ordered Al0.5In0.5O (space group No. 107) / HSE / energy of mixing from InO and AlO in the I4/mmm structure: -22.40 meV/atom